InBiS2 (P6_3/mcm) (gap: HSE06, wavelength: 193, period: 100, width: 30, height: 150) was studied in PBEsol, with independent particles, where its n_film(193 nm) equals 1.65 and its film extinction coefficient at 193 nm equals 1.94.

Within r2SCAN, with independent particles, SnLi2Se2Cl2 (R-3m) (gap: own, wavelength: 193, period: 100, width: 30, height: 150) is found to have a n_film(193 nm) of 1.92 and a film extinction coefficient at 193 nm of 1.78.

OsRu3Ba11KH24O3F (Pm) was studied in r2SCAN with the gap of HSE06, with independent particles, where its n_film(193 nm) equals 2.23.

Within r2SCAN+rVV10 with the gap of G₀W₀@r2SCAN, with independent particles, InSb3O6 (C2) (gap: G0W0, wavelength: 193, period: 100, width: 30, height: 150) is found to have a n_film(193 nm) of 2.36 and a film extinction coefficient at 193 nm of 1.13.